Formula; System; Theory; ²⁷Al nuclear quadrupole coupling constant (NQCC) [MHz]; Quadrupolar asymmetry parameter ηQ; Spin density integrated over the atom's Voronoi cell [electrons]; Spin-up minus spin-down s occupation in the atom's PAW sphere [electrons]; Integrated p spin density inside the atomic PAW sphere [electrons]
wurtzite aluminum nitride; complex formed by a substitutional titanium impurity at the aluminum site and a substitutional germanium impurity at the aluminum site, charge -1, spin 1/2, about Cs symmetry, nucleus: Al with 4 N at 1.83 to 1.91 Å, 3.29 Å from the atom with the most spin, mean of 2 alike; HSE06; -5.75; 0.35; 0.003; 0.001; 0.001